At the PBEsol level, a random distribution of Ir on the Al sublattice of aluminum in Fm-3m (defect-to-lattice-site ratio 2.9:100) shows a minimum Ir–Ir nearest-neighbor distance of 3.09 Å, a shortest Ir–Al distance of 2.63 Å and a minimum Al–Al nearest-neighbor distance of 2.64 Å.